corundum-type Ga2O3, (0001) surface, 4.5 Å thick layer by GGA-PBE -> theoretical band gap 2.26 eV [measured: bulk Ga2O3 (α, corundum, R-3c): band gap 5.1 eV]